Compound  Symmetry  Case  Method  Remark  Conduction-band effective mass [m₀]
tetragonal Cd₂Zn₂SeTe₃  P4̄m2  -  AK13  -  0.17
zircon-type ScPO4  I41/amd  +2.4% uniaxial strain along [100]  mBJ  -  6.47
monoclinic Sc₂Bi₂Sb₂Te₉  Cm  at 2 GPa  rev-vdW-DF2  -  0.83
orthorhombic Cu₂TiSe₂Te  Imm2  +1.5% biaxial strain in the (001) plane  DFT (r2SCAN)  doubtful: two programs disagree under PBEsol  1.89